1. V2CoPd(110) surface [#123], film 5.5 angstroms in thickness: MS-PBEl work function φ 4.34 eV
2. BaMg3La2(110) surface [#123], film 11.3 angstroms in thickness: BEEF-vdW work function φ 3.02 eV